According to PBE0-D3(BJ)/SMD//B3LYP-D4, the cleavage of the W–O bond by aqueous HF₂⁻ in the WO₂(OH)-OWO₂OH cluster model of WO₃ (plus 2 explicit H2O, etchant conc. 1 M, route beginning with attachment of the incoming group to the metal) (remark: this method missed its lab check; the change with temperature is unreliable; rough, as its top isn't a saddle; the metal has fewer neighbors than in many solids, so may react far more easily than its film; the metal may hold too few waters; ωB97M-V's barriers on metals are below measured ones; forms with a further bridge, which can be much lower, were left out) has a log₁₀(k_TST/s⁻¹) per bond (80 °C, [etchant] = 1 M) of 7.8.